Simulation summary

Compound & Symmetry & System & Method & Density of states within about 0.2 eV of the Fermi level [states/eV per atom] \\
\hline
fluorite-type CoSi2 (111) & #225 & film thickness 9.2 Å & DFT-PBE & 0.696 \\
monoclinic PdTaNbSe6 & #8 & ultrathin sheet, layer count 1 & DFT (LDA) & 0.157 \\